| crystal | space group | case | functional | result | experimental value |
|---|---|---|---|---|---|
| Co2PtCu | Pmmm | - | PET-OMat-S (machine-learned potential) | bulk modulus 184 GPa | - |
| Cu<sub>3</sub>TaSe<sub>4</sub> (copper tantalum selenide) | I-42m, No. 121 | - | PET-OMat-S (machine-learned potential) | bulk modulus 65 GPa | - |
| Al2GaTe3 | C2/m | - | rev-vdW-DF2 | computed band gap 1.14 eV | - |
| zinc-blende cadmium selenide | F-43m, No. 216 | uniaxial strain ε = +2.25% along [111] | DD-RSH-CAM | computed band gap 1.48 eV | unstrained CdSe (zincblende, F-43m): band gap = 1.7 eV (300 K) |